{"formula": "tetragonal SrRhZn", "sg": "P4/nmm", "case": "(100) face, 9.0 Å film", "xc": "r²SCAN", "mean distance to the nearest neighbour [Å]": 2.633, "distance between the film's outermost nuclei [Å]": 7.073, "shortest distance between two atoms [Å]": 2.439}